With r2SCAN+U, we obtain for Mn(BF4)2 (Pnma) a current spin polarization P (maximized over direction) of 0.00 %, a largest altermagnetic band splitting of 0.00 eV, an average AM spin splitting of 0.000 eV and an E(lowest non-altermagnetic order) − E(lowest altermagnetic order) of -0.2 meV per magnetic atom.
With HSE06, with r2SCAN's spin-orbit correction, we obtain for Al₂Te₅ (C2/m, no. 12) a theoretical band-gap energy (Eg) in the PV cell of 1.40 eV.
Calculations on Rb3SiTe3 (C2/m) with HSE06 yield a theoretical minimum direct energy gap of 2.83 eV.
Calculations on CoGa₂O₅ (C2/m, no. 12) with r2SCAN+U yield a largest local moment of 1.08 μB, a saturation magnetic polarisation Js of 0.00 T and a magnetic energy difference ΔE = E_other − EFM (lowest-energy other order) of -12 meV per magnetic atom.